Simulation summary

crystal	space group	case	method	result
YSc3O	P2_1/c, no. 14	(10-1) face, top layer Sc, then YSc2O	r²SCAN	outer atoms move out from slab middle (Sc) -0.05 Å
Ba2LaCu2TaO8	P4/mmm, no. 123	(102) face, top layer half a layer of LaO, then O	r²SCAN	outer atoms move out from slab middle (O) -0.23 Å; outer atoms move out from slab middle (La) -0.23 Å
PbFCl-type NdSeF	-	(101) face, top layer Nd, then F	r²SCAN	outer atoms move out from slab middle (Nd) -0.26 Å
lithium yttrium tungstate	P2/c, no. 13	(011) face, top layer half a layer of Li2O2, then O	r²SCAN	outer atoms move out from slab middle (O) 0.04 Å; outer atoms move out from slab middle (Li) -0.15 Å
defect chalcopyrite HgAl2S4	-	(100) face, top layer half a layer of S, then half a layer of S and HgAl2	r²SCAN	outer atoms move out from slab middle (S) 0.11 Å
ScZr2Ni4Si4	Immm, no. 71	(121) face, top layer Ni, then Si	r²SCAN	outer atoms move out from slab middle (Ni) -0.25 Å
SmCrS3	Pnma, no. 62	(001) face, top layer S, then Sm	r²SCAN	outer atoms move out from slab middle (S) 0.08 Å
CeCo3B2	P6/mmm, no. 191	(10-11) face, top layer half a layer of Co, then B	r²SCAN	outer atoms move out from slab middle (Co) -0.33 Å
AgNiF3	Cmcm, no. 63	(130) face, top layer Ag, then F	r²SCAN+U	outer atoms move out from slab middle (Ag) -0.17 Å
C3H12NNaO8P2	P-1, no. 2	(010) face, top layer O, then H	r²SCAN+rVV10	outer atoms move out from slab middle (O) -0.01 Å
Zr2Ir	I4/mcm	(211) surface, ending in Ir over Zr	r²SCAN	outer atoms move out from slab middle (Ir) -0.27 Å
Zn2InGa2	I4/mmm, no. 139	(112) face, top layer Zn, then InGa2	r²SCAN	outer atoms move out from slab middle (Zn) -0.32 Å
Ba2CaIrO6	Fm-3m, no. 225	(111) face, top layer half a layer of Ca, then Ba	r²SCAN	outer atoms move out from slab middle (Ca) -0.20 Å
Ti4SiC2	Cmcm, no. 63	(130) face, top layer Si, then Ti	r²SCAN	outer atoms move out from slab middle (Si) 0.18 Å
Hf3Sn2S8	C2/m, no. 12	(31-1) face, top layer S, then S and Hf	r²SCAN	outer atoms move out from slab middle (S) -0.10 Å
EuRu2Ge2	I4/mmm, no. 139	(001) face, top layer half a layer of Eu, then Ge	r²SCAN	outer atoms move out from slab middle (Eu) -0.38 Å